Simulation summary

the gas-phase dissociative electron attachment e⁻ + RhCp(chd) → Rh(chd) + Cp⁻ (chd: 1,3-cyclohexadiene) was studied in B2GP-PLYP-D3(BJ)//ωB97X-D3(BJ) (remark: not checked against measurements), where its thermodynamic threshold (T = 0 K) equals 3.13 eV. An O atom (of a hydroxyl; neighbours In at 2.16 Å (which has 6 O), Zn at 2.16 Å (5 O), Zn at 2.18 Å (5 O); H at 0.966 Å; 0.97 Å from the defect) at interstitial H (charge +1; as a hydroxyl; nearest metals Zn at 2.6 Å, Zn at 2.6 Å, In at 2.6 Å, Zn at 2.8 Å and Zn at 2.8 Å) in amorphous phase of In-Ga-Zn-O with 5:1:6 cation stoichiometry was studied in HSE06 on r²SCAN geometries (remark: such values missed their lab check; a learned potential made the glass; includes a lasting rearrangement of the glass), where its ¹⁷O quadrupolar coupling constant C_Q equals -7.05 MHz and its quadrupolar asymmetry equals 0.63. Within RPBE at r²SCAN's lattice, the (B_Si–Mg_Si) defect complex in alpha-quartz SiO₂ (#154) (charge 0, C1 symmetry, local vibrational mode: the highest of 4) (remark: its lab check passed, but had no case like this) is found to have a harm. freq. of 1346 cm⁻¹. Within DFT (r2SCAN), a free-standing 0.35 nm thick (10-10) film of VSi2 (P6222) (5 atomic layers, both faces Si-terminated and cut 0.64 Å above the next Si layer, 300 K, current along [1-210], by projection on atomic spheres) (remark: magnetic here, unlike the bulk, perhaps spuriously; functionals differ widely on its moments) is found to have a fraction of the ballistic conductance carried by layer 1 from the top (Si) of 8.6 %, a fraction of the ballistic conductance carried by layer 2 from the top (Si) of 3.4 %, a fraction of the ballistic conductance carried by layer 3 from the top (V) of 75.2 %, a fraction of the ballistic conductance carried by layer 4 from the top (Si) of 3.3 % and a fraction of the ballistic conductance carried by layer 5 from the top (Si) of 9.5 %. Within r²SCAN+rVV10, epitaxial Ru strained to the in-plane lattice of Cu(110) (remark: this method missed its lab check on wetting) is found to have a differential formation energy per atom of monolayer 1, unstrained bulk metal reference (wetting if negative) of 1.42 eV, a layer-resolved formation energy per atom, ML 2, relative to unstrained bulk metal of -0.06 eV, a layer-resolved formation energy per atom, ML 3, relative to unstrained bulk metal of 0.61 eV, a formation energy of the first monolayer per unit area, from the bulk metal and the bare substrate of 2.54 J m-2, an Eb per atom at 1 ML vs. free atoms (positive = bound) of 5.25 eV and a burial energy per atom of the first monolayer, below the substrate's top layer of -0.56 eV. Within DFT (PBEsol), monoclinic ZrO₂ (P21/c) alloyed with Al and Mo at 12.5% and 6.25% of the metal sites, respectively (stress-free, one quasi-random Zr26Al4Mo2O64 cell) is found to have an average low-frequency dielectric constant at constant strain of 23.7, a minimum principal static dielectric constant (clamped, constant strain) of 17.0, an intermediate principal static dielectric constant at constant strain of 22.0 and a highest principal component of the static clamped-strain permittivity of 32.2. P on S's site in free-standing monolayer 1T-HfS2 was studied in rev-vdW-DF2 (remark: a carrier spreads over the cell; a lower bound, as the guest's own compounds aren't counted; not checked against measurements), where its E_f (q = 0), Hf-rich, μ_P from black P equals 0.52 eV and its E_f (q = 0), S-rich, μ_P from black P equals 2.88 eV. Ti_Si in WSi₂ (#139) was studied in RPBE (remark: not checked against measurements), where its defect formation energy relative to the lowest-energy Ti site at the W-rich limit where a native defect becomes spontaneous equals 0.00 eV, its defect formation energy relative to the lowest-energy Ti site at the Si-rich limit where a native defect becomes spontaneous equals 5.05 eV and its relative formation energy of Ti (most stable site = 0) at chemical potentials midway between the two limits equals 1.40 eV. the reaction Ta((CH3)3CN)(NH3)* → Ta((CH3)3CN)* + NH3* on N-terminated ε-TaN(10-11) was studied in r²SCAN+rVV10//rev-vdW-DF2 (remark: the same calculation in rev-vdW-DF2 missed its lab check; the barrier may be too low, as DFT didn't follow the whole path), where its energy barrier for the surface reaction from the adsorbed initial state equals 0.84 eV. the reaction CHNH* → CH* + NH* on W(110) was studied in rev-vdW-DF2, where its r(C···N) of the scissile bond in the transition structure equals 1.91 angstrom, its absolute value of the transition-state imaginary frequency, frozen slab equals 435 cm⁻¹, its transition-state net Bader charge of the adsorbate equals -1.41 e and its zero-point energy contribution to the forward activation barrier equals -0.07 eV. The etch reaction GaF3(s) + 2 HI(g) → GaFI2(g) + 2 HF(g) of bulk GaF3 (R-3c) was studied in ωB97M-V//r²SCAN+rVV10 (remark: only r2SCAN+rVV10 has a lab check's verdict), where its energy of the overall reaction per atom removed equals 1.55 eV. Pca2₁ ZrO₂ with 12.5% Cr on cation sites, compensated by vacancies on 3.12% of O sites (stress-free, one quasi-random Zr28Cr4O62 cell, single domain, axis 1 the long one and 3 along the polarization as counted from fluorite) was studied in hybrid DFT (HSE06) (remark: not checked against measurements), where its stiffness tensor element c11 equals 325 GPa, its stiffness tensor element c22 equals 371 GPa, its stiffness tensor element c33 equals 380 GPa, its stiffness tensor element c23 equals 131 GPa, its stiffness tensor element c13 equals 101 GPa and its stiffness tensor element c12 equals 131 GPa. the reaction NO* → N* + O* on Al/Ir-terminated IrAl(110) was studied in harmonic transition-state theory on RPBE//rev-vdW-DF2, where its decadic logarithm of the forward rate coefficient in s⁻¹ at 200 °C equals 2.4, its decadic logarithm of the forward rate coefficient in s⁻¹ at 300 °C equals 4.1, its decadic logarithm of the forward rate coefficient in s⁻¹ at 400 °C equals 5.2 and its log10(k_rev/s⁻¹) at 300 °C, per site at unit coverages equals -4.3. An ordered monolayer of the thiol C18H38S (R-SH → RS* + H*, R = octadecyl, H* on a surface anion) on uncoated AlN(101̄0) substrate (2.59 molecules per nm², 2 per cell) was studied in rev-vdW-DF2, where its number of gauche dihedrals in the tail chains equals 0 per cell, its average number of bonds to the surface equals 2 per molecule and its avg. bond length, adsorbate S to substrate Al equals 2.50 angstrom. The reaction In-O + H2O → In-OH + H-O of one molecule with one In-O bond in amorphous InGaZnO4 (at one 2.13 Å bond picked for a low transition state, with the attacked In bonded to 5 O, and the leaving O to 1 Ga and 2 In at angles of 94° and 120° to the bond, in the product) was studied in r²SCAN+rVV10 (remark: a learned potential made the glass; other bonds change too; the attacked bond doesn't fully break), where its q_Bader(attacked In) equals 1.93 e, its Bader charge of the leaving oxygen equals -1.29 e, its partial charge (Bader) on the molecule's O equals -1.34 e and its transferred-H Bader charge equals 0.62 e. Within HSE06 (relaxed in HSE06), interstitial oxygen in amorphous indium gallium zinc oxide (In:Ga:Zn = 3:2:1) (at a site where it rests at charge 0 as a peroxide ion, with O bonded to Ga at 1.93 Å, In at 2.28 Å, and O bonded to In at 2.25 Å, Fermi level at the conduction band minimum, against ½O2) (remark: a learned potential made the glass; not checked against measurements, and a related check on crystals missed; one site in one model; includes a lasting rearrangement of the glass) is found to have an E^f (q = 0) of 0.68 eV. A surface Ru atom (bonded to 6 Al and 4 Ru, and to Si of the adsorbate; 0.1 Å above the adsorbate-free surface's top heavy atom) beside reacted SiH2 (split into SiH (on Ru) and H (on Ru)) on bare RuAl (110) substrate (coverage 1.00 per nm²) was studied in PBEsol ΔSCF on r²SCAN+rVV10 geometries (remark: its lab check passed, but had no case like this; other products may be lower), where its Ru 3d5/2 BE shift from the substrate signal equals 0.19 eV. Ru interstitial in a-Ta₂O₅ (charge 0, mean over cells' lowest sites) was studied in DD-PBE0 on r²SCAN geometries (remark: not checked against measurements; a learned potential made the glass), where its solution energy with a gas-phase Ru atom as reference equals -2.97 eV. Si dangling-bond defect of the N_2O≡Si type near the interface of Si₄O₅N₂ on Si(001) (1.9 Å into the amorphous Si4O5N2 from interface 1) was studied in hybrid DFT (HSE06) (remark: one site in one model), where its net spin moment, q = +1 equals 0.00 μB, its shortest bond length of the Si atom, to O, charge state +1 equals 1.597 angstrom and its IAO partial charge on Si (charge state +1) equals 1.62 e. Within detailed balance with unit sticking on optB88-vdW//rev-vdW-DF2, Co(acac)3 adsorbed on Co/Si-terminated CoSi(100) (acac: acetylacetonate) (remark: the same calculation in rev-vdW-DF2 missed its lab check on binding energies) is found to have a log₁₀ of the desorption rate coefficient in s⁻¹ at 200 °C of -3.4, a log₁₀ of the desorption rate coefficient in s⁻¹ at 300 °C of 0.9 and a log₁₀ of the desorption rate coefficient in s⁻¹ at 400 °C of 3.9. Within hybrid DFT (HSE06), a-InGaZnO (In:Ga:Zn = 1:3:6) with one O atom replaced by Cl (at an O site originally bonded to Ga at 1.82 Å, Ga at 1.83 Å, Zn at 1.98 Å) (remark: a learned potential made the glass; not checked against measurements; one site in one model) is found to have a V_O filling energy per ½Cl₂ (charge 0 vacant, +1 occupied, εF at the CBM, negative if energy is released) of -0.54 eV and a V_O filling energy per ½Cl₂ (charge +2 vacant, +1 occupied, εF at the CBM, negative if energy is released) of -1.94 eV. A Zn atom (bonded to 4 O; 3.42 Å from the defect) at interstitial H (charge -1; as H on metal; nearest metals Ga at 1.6 Å, Zn at 1.8 Å, Zn at 2.8 Å, Ga at 2.9 Å and Ga at 2.9 Å) in amorphous Ga-Zn oxide (Ga:Zn = 1:2) was studied in LAK on r²SCAN geometries (remark: such values missed their lab check; a learned potential made the glass; usually not the lowest form at this charge), where its nuclear quadrupole coupling constant C_Q of ⁶⁷Zn equals -16.4 MHz. Within rev-vdW-DF2, the reaction Ir(Cp)* → Ir(cyclo[CCHCHCHCH])* + H* on Ir(111) is found to have a r(C···H) of the scissile bond in the transition structure of 1.38 angstrom, an absolute value of the transition-state imaginary frequency, frozen slab of 535 cm⁻¹, a transition-state net Bader charge of the adsorbate of 0.19 e and a zero-point energy contribution to the forward activation barrier of -0.16 eV. Within transition-state theory on HSE06-D3(BJ)//r²SCAN+rVV10, the reaction Si-H* + InMe3 → Si-InMe2* + CH4 (ligand exchange on a hydrogen-ended surface) on Si(100) (2×1) surface with two H per dimer, one on each dimer atom (1.18 nm² cell) (remark: not checked against measurements) is found to have a log10 of the gas-surface reaction rate in s⁻¹ per free site at a reactant gas pressure of 1 Torr and 100 °C of -7.0, a log10 of the gas-surface reaction rate in s⁻¹ per free site at a reactant gas pressure of 1 Torr and 200 °C of -5.5, a log10 of the gas-surface reaction rate in s⁻¹ per free site at a reactant gas pressure of 1 Torr and 300 °C of -4.5, a log10 of the gas-surface reaction rate in s⁻¹ per free site at a reactant gas pressure of 1 Torr and 400 °C of -3.8, a log10 k (s⁻¹) for barrier crossing from the adsorbed state, 100 °C of -1.9 and a log10 k (s⁻¹) for barrier crossing from the adsorbed state, 200 °C of 1.1.